Calculations on AuAgZn₂In₂ intermetallic (P3m1, #156) (lattice fixed to that of AuAgCu₂In₂) with OFR2 yield a D(E) averaged from about 0.2 eV below to about 0.2 eV above EF of 0.325 states/eV per atom.